Crystal	Space group	Functional	Remark	Result
Y3Cu2Ge4	C2/m	r2SCAN	-	main component Vzz of the EFG tensor at Cu 2.94 ×10²¹ V/m²; Cu-site field-gradient asymmetry parameter 0.51; abs(CQ) for Cu 15.6 MHz; highest zero-field quadrupole resonance frequency of the Cu nuclei 8.15 MHz
Au₈Al₃	R3̄c	r2SCAN	-	mean atomic volume 17 A^3/atom
Zr₃Pt₃ZnIn₂	Amm2	r2SCAN	-	interband ε2 at 0.5 eV 25; interband ε2 at 0.75 eV 27; interband ε2 at 1 eV 23; interband ε2 at 1.25 eV 19; interband ε2 at 1.5 eV 23; interband ε2 at 2 eV 29
Y₂Fe₂C₃	C2/m	r2SCAN	metallic, and in good metals electrons carry most of the heat	B/G 1.54; longitudinal speed of sound 6.17 km/s; speed of sound (transverse waves) 3.64 km/s; Debye-averaged speed of sound 4.03 km/s; Debye temperature θD 519 K; minimum lattice thermal conductivity κ_min 1.4 W/m·K
Ag₃In₂SbSe₆	P3̄m1	r2SCAN	-	Ag 4d electron count per atom (filled states) 9.8; band center ε_4d − EF of occupied Ag states -3.68 eV; In 5s electron count per atom (filled states) 1.1; band center ε_5s − EF of occupied In states -5.71 eV; In 5p electron count per atom (filled states) 1.5; Sb 5s electron count per atom (filled states) 1.9
MgCu₂	P6₃/mmc	r2SCAN	-	Cu-3d N(EF) per eV per Cu atom 0.089
ZrNbCo	Fmmm	r2SCAN	-	volume-normalized absorption cross section of a small nanosphere in water (400–700 nm) 11 μm²/μm³; volume-normalized absorption cross section of a small nanosphere in water (700–1350 nm) 3.4 μm²/μm³
Y₆MgSe₈	Fm3̄m	r2SCAN+rVV10	-	volume-normalized absorption cross section of a small nanosphere in water (400–700 nm) 13 μm²/μm³; volume-normalized absorption cross section of a small nanosphere in water (700–1350 nm) 29 μm²/μm³
Ag₂HgSnTe₂S₂	C2	HSE06	-	calculated smallest direct gap 0.65 eV; calculated band gap including spin-orbit coupling 0.55 eV; calculated minimum vertical band gap in the presence of SOC 0.56 eV
cesium silver iron chloride	Fm3̄m	r2SCAN+U+rVV10	-	E_form -1.6 eV atom⁻¹
TbBS₃	Pna2₁	r2SCAN	4f levels left out	calculated aV (lowest direct gap) 0.48 eV; bulk modulus (K) 61.1 GPa
Hf₆CN₅	C2/m	r2SCAN	-	elastic constant C46 38.7 GPa